Calculated properties

1. β-Ga2O3(010) slab with a fluorinated surface holding 11.6 F per nm², ligand transfer F* + Al(CH3)3 → CH3* + AlF(CH3)2, which hands CH3 to a top Ga atom (originally bonded to 3 F and 2 O; already with 1 CH3 in place of as many F), simulation cell with a 1.37 nm² cross-section parallel to the surface: rev-vdW-DF2//r2SCAN+rVV10 (remark: not checked against measurements; the surface is metastable, as it has a lower form) ΔE_r from isolated reactants to desorbed products 0.21 eV, ΔE_r between separated reactants and separated products, surface in its lowest-lying structure found 0.03 eV
2. reaction Mo(PhEt)* → Mo* + PhEt* on Mo(110) precovered with 8.0 O per nm², 1.12 nm² cell, PhEt: ethylbenzene: RPBE//rev-vdW-DF2 (remark: this method puts whole depositions too far uphill; the layer rearranges into a higher form than its reference, and a lower one may exist) energy change of the surface reaction, each species adsorbed on its own 1.16 eV
3. m-hafnium dioxide, nearest-neighbor Mg(Hf)–V(O) pair, charge state -2, at the O site coordinated by 4 Hf at 2.14–2.25 Å: r²SCAN (remark: the vacancy's electrons may be shared out unevenly) Q_Hf (Bader, single atom at r = 3.0 Å from the defect centre) 2.27 e, avg. Bader charge (3 O sites, 3.1 Å from defect center) -1.33 e, Q_Hf (Bader, single atom at r = 3.3 Å from the defect centre) 2.63 e, avg. Bader charge (2 O sites, 3.4 Å from defect center) -1.37 e, Q_O (Bader, single atom at r = 4.2 Å from the defect centre) -1.30 e
4. the Rh adatom on Si-terminated B20 RhSi(110), ideal cut, lowest-energy termination: GGA-PBEsol (remark: not checked against measurements) E_form^eff (T = 300 °C, vs. bulk crystal at exact stoichiometry) 1.29 eV
5. gas-phase reaction between MoOCl3 and H2 yielding the addition product MoH(OH)Cl3: ωB97M-V//ωB97X-D3(BJ) (remark: not checked against measurements) ΔH_rxn at 298 K 61.1 kJ mol⁻¹, reaction free energy ΔG at 100 °C and 1 bar 105.3 kJ mol⁻¹, reaction free energy ΔG at 200 °C and 1 bar 117.0 kJ mol⁻¹, reaction free energy ΔG at 300 °C and 1 bar 128.8 kJ mol⁻¹, reaction free energy ΔG at 400 °C and 1 bar 140.5 kJ mol⁻¹
6. amorphous SiBCN with 8% H (modelled as Si28B24N54C8H10), reaction Si-N + H2 → Si-H + H-N of one molecule with one Si-N bond, mean over 3 typical bonds: r2SCAN on r2SCAN+rVV10 geometries (remark: barely checked against measurements; the glass is a bond-switching model; this glass's gap and easiest reactions may be those of defects; probably about 0.2 eV too low, to judge by coupled cluster on molecules; many such bonds gave no path; at some sites the attacked bond doesn't fully break) ΔE‡ (relative to the separated gas molecule and glass) 2.74 eV, energy barrier relative to the most stable pre-reaction complex at the bond 2.43 eV
7. alpha-quartz silicon(IV) oxide, Y(Si) defect, net magnetization 1 μB (q = 0), 0 μB (q = -1): r²SCAN (remark: it has rearranged away from the named sites; such barriers missed their lab check, and real ones can be far lower) Marcus barrier for hole capture in charge state -1 0.05 eV
8. the reaction chain-C6* → CCCC* + C2* on Ru(0001), chain-C6: a chain of bare carbon atoms: rev-vdW-DF2 (remark: this method missed its lab check) E_TS − E_IS, with the adsorbed reactant as initial state 1.32 eV
9. F-covered RuAl(110) at a coverage of 23.9 F atoms/nm², starting from the clean surface, reaction HF(g) → F(surface) + 1/2 H2(g), simulation cell with a 1.00 nm² cross-section parallel to the surface: rev-vdW-DF2//r2SCAN+rVV10 (remark: r2SCAN+rVV10 missed its lab check; a rebuilt layer, which a real surface needn't reach; r2SCAN+rVV10's magnetism here may be an artefact) average reaction energy from zero to this coverage -1.28 eV
10. an As dangling bond (backed by two Ga) near the interface of Al2O3 on As-terminated GaAs(001), 0.7 Å into the GaAs from interface 1, the upper As-terminated (001) face of GaAs against Al2O3, Fermi level at the VBM of GaAs, against H2 molecules: r²SCAN (remark: one site in one model; not checked against measurements) formation energy in charge state +1, referenced to the H-passivated site -0.19 eV, formation energy in charge state 0, referenced to the H-passivated site 0.54 eV, formation energy in charge state -1, referenced to the H-passivated site 1.00 eV
11. reaction of Si(GeH3)(OH)2–GeH3 (model compound for SiGe) with HF and the H3O⁺ ion that cleaves the Si–Ge linkage in water, reactants plus 3 explicit H2O, preformed etchant complex conc. 1 M, associative mechanism: r2SCAN-D4/SMD//B3LYP-D4 (remark: this method missed its lab check; in ωB97M-V/SMD it lies below a neighboring minimum, so is no barrier from that side) ΔG‡ of TS3 (step with 2 H transfers) with respect to the separated reactants at 25 °C 47.9 kJ mol⁻¹
12. low-density a-InGaZnO4 (ρ = 4.75 g/cm³), O atom (neighbours Ga at 1.82 Å (which has 3 O), Zn at 1.96 Å (4 O), In at 2.06 Å (4 O); 2.75 Å from the defect) at an O vacancy holding one H (charge 0; as H on metal; the missing O was bonded to 2 In and 1 Ga; nearest metals Ga at 1.8 Å, In at 2.2 Å, In at 2.4 Å, Ga at 3.3 Å and Zn at 3.3 Å): LAK on r2SCAN geometries (remark: not checked against measurements; a learned potential made the glass; it may ionize in a larger cell; this form is never the stable one in HSE06) A_iso(¹⁷O) -65.4 MHz, ¹⁷O hyperfine coupling A_xx (smallest-magnitude principal value) -59.2 MHz, principal ¹⁷O hyperfine coupling constant of intermediate magnitude -59.7 MHz, principal ¹⁷O HFCC (largest in magnitude) -77.3 MHz
13. single Cu adatom on a single pseudomorphic layer of Pt on Ir(111): GGA-PBEsol (remark: the same calculation in r2SCAN+rVV10 missed its lab check on metal adatoms; the added element's arrangement is assumed) adsorption energy relative to the free atom (negative = bound) -3.370 eV
14. clean platinum (111) surface, HfI4 adsorbed, cell footprint 1.07 nm²: transition-state theory on optB88-vdW//r2SCAN+rVV10 (remark: not checked against measurements; its electronic state is in doubt) Arrhenius parameter E_a of molecular desorption at 250 °C 3.51 eV, log10 of the molecular desorption rate constant in s⁻¹ at 150 °C -24.0, log10 of the molecular desorption rate constant in s⁻¹ at 250 °C -16.0, log10 of the molecular desorption rate constant in s⁻¹ at 350 °C -10.6, log10 of the molecular desorption rate constant in s⁻¹ at 450 °C -6.7
15. TiN (titanium(III) nitride) (space group Fm-3m), V_Ti–O complex, O with 3 Ti and 4 N neighbors: RPBE on rescaled r2SCAN geometries (remark: not checked against measurements) binding energy of interstitial oxygen to the vacancy excluding ZPE (positive for attraction) 0.75 eV, E_b(O–vacancy) for interstitial O (positive = bound, incl. r²SCAN ZPE) 0.77 eV
16. Σ9 (552)/(-1-12)[1-10] asymmetric tilt grain boundary in bcc Nb: PBEsol + Landauer transport (remark: the same calculation in r2SCAN missed its lab check) specific resistance 0.545 fΩ m², mean electron reflection probability for incidence from the (552) grain 50.6 %, mean electron reflection probability for incidence from the (-1-12) grain 51.0 %, areal Landauer conductance 0.9316 ×10¹⁵ S/m²
17. HfZrO4 (hafnium zirconate) (space group Cmmm), Fe(Zr) defect: r²SCAN (remark: this charge state isn't settled) Fe–O nearest-neighbour bond length for charge -2 2.10 Å, Δr(Fe) from the lattice site, q = -2 0.00 Å
18. reaction Al(N(CH3)2)(EtCp)* → Al(EtCp)* + N(CH3)2* on Al/Ir-terminated IrAl(110): harmonic transition-state theory on optB88-vdW//rev-vdW-DF2 (remark: the same calculation in rev-vdW-DF2 missed its lab check on barriers; the barrier may be far too high, as the path may not begin at the reactant's lowest pose) base-10 logarithm of the forward reaction rate constant in s⁻¹ at 200 °C 4.2, base-10 logarithm of the forward reaction rate constant in s⁻¹ at 300 °C 5.8, base-10 logarithm of the forward reaction rate constant in s⁻¹ at 400 °C 6.9, base-10 logarithm of the per-site reverse rate constant in s⁻¹ at 300 °C and unit coverages 7.1
19. the gas-phase reaction Zr(SiMe3)Cl3 → ZrCl3 + SiMe3: ωB97M-V//PBE0-D3(BJ) (remark: not checked against measurements) ΔH_diss(298 K) of the bond 233.2 kJ mol⁻¹, Gibbs free energy of reaction at 298 K and 1 bar 181 kJ mol⁻¹, Gibbs free energy of reaction at 500 K and 1 bar 144 kJ mol⁻¹, Gibbs free energy of reaction at 700 K and 1 bar 106 kJ mol⁻¹
20. O-substituted InAs (F-43m, As-site dopant fraction 6.25%, dopant concentration 1.1×10²¹ cm⁻³), neutral dopant repeated periodically, cell clamped at the dopant-free r2SCAN+rVV10 lattice, SO coupling ignored: r²SCAN (remark: not checked against measurements; its carriers are neither clearly free nor bound) doping-induced valence band edge shift (aligned at the host cores) -0.128 eV, VBM spectral weight 85 %, O contribution to the valence band maximum 1.9 %
21. gas-phase elimination of an atomic hydrogen anion from WH6⁻ to leave WH5: ωB97M-V//ωB97X-D3(BJ) (remark: not checked against measurements) dissociation energy D_0 3.51 eV
22. gas-phase reaction Ge(NMe2)4 → GeH(NMe2)3 + MeN=CH2: transition-state theory on ωB97M-V//PBE0-D3(BJ) (remark: not checked against measurements) lg(k∞/s⁻¹) at T = 200 °C -20.7, lg(k∞/s⁻¹) at T = 300 °C -14.6, lg(k∞/s⁻¹) at T = 400 °C -10.3
23. the gas-phase dissociative electron attachment e⁻ + Rh(NH2) → Rh + NH2⁻: r2SCAN-D4//ωB97X-D3(BJ) (remark: not checked against measurements; a ground state's spin is unsure; an atom's spin-orbit lowering may be too small) thermodynamic energy threshold E_thr at 0 K 2.04 eV
24. a free-standing (010) film of 6 cation layers cut from monoclinic (P21/c) ZrO2, with 1 HCl taken up on each face per 27 Å² cell: PBEsol on r2SCAN+rVV10 geometries (remark: not checked against measurements) surface energy (mean of both faces, relative to the crystal and free HCl at 0 K) 0.6 J/m2, energy with respect to the bulk monoclinic (P21/c) phase and isolated HCl at 0 K 176.3 meV per cation, binding energy per adsorbed HCl relative to the pristine film (negative for favorable binding) -1.168 eV